Simulation summary

## Nb2Sb3Ta (I4_1md)
MACE-MPA-0 (machine-learned potential) results
wavenumber of the lowest-lying optical phonon at the Brillouin zone centre (negative if imaginary): 44.70 1/cm

## Al2InMgSr2 (Cm)
DFT-PBEsol results
electronic density of states near the Fermi level (within about 0.4 eV): 0.479 states/eV per atom
VRH shear modulus G: 26.07 GPa
E_VRH: 64.16 GPa
Γ-point frequency of the computational cell's topmost phonon branch: 278.2 1/cm
mixing enthalpy with respect to Cm Sr2MgIn3 and Cm Sr2MgAl3: 8.371 meV/atom
VRH Poisson's ratio: 0.231

## Co2NiPt (I4/mmm), (100) in-plane biaxial strain of -2%
HISS results
remark: doubtful: the run may have ended in a false, metastable or unconverged electronic or spin state
electronic density of states near the Fermi level (within about 0.2 eV): 0.293 states/eV per atom
spin polarisation near the Fermi level: -36.19 %
largest atomic spin magnetic moment: 2.203 μB
strain energy: 39.84 meV/atom
⟨σ∥⟩ (tension positive): 0.075 GPa

## AgCuAl2 (Pmm2)
DFT-PBEsol results
computed energy band gap: 0.00 eV

## hexagonal OZr, +1.6% axial strain in the [1-100] direction
optPBE-vdW results
wavenumber of the lowest-lying optical phonon at the Brillouin zone centre (negative if imaginary): 179.4 1/cm

## CaF6Mn (R-3), (0001) in-plane biaxial strain of +1%
HISS results
computed energy band gap: 6.83 eV

## CsH3Si (P2_1/m)
PET-OMAD-S (machine-learned potential) results
wavenumber of the lowest-lying optical phonon at the Brillouin zone centre (negative if imaginary): 34.35 1/cm

## InMgY2 (Immm)
PET-OMat-S (machine-learned potential) results
Γ-point frequency of the computational cell's topmost phonon branch: 217.5 1/cm

## GaMoNbSc (P4mm), (110) in-plane biaxial strain of -0.5%
DFT-r2SCAN results
electronic density of states near the Fermi level (within about 0.2 eV): 0.649 states/eV per atom
average Fermi velocity: 3.369 10⁵ m/s
strain energy: 0.553 meV/atom
⟨σ∥⟩ (tension positive): -1.014 GPa

## AlNi2Si2 (P-3m1)
DFT-r2SCAN results
electronic density of states near the Fermi level (within about 0.2 eV): 0.244 states/eV per atom

## Fe2MnSi3 (Cmmm)
DFT-r2SCAN results
wavenumber of the lowest-lying optical phonon at the Brillouin zone centre (negative if imaginary): 218.9 1/cm

## BaNb2O6 (C2/m), -2.4% uniaxial strain along [001]
DFT-HSE06 results
remark: without LO-TO splitting
highest optical phonon frequency at Γ: 881 1/cm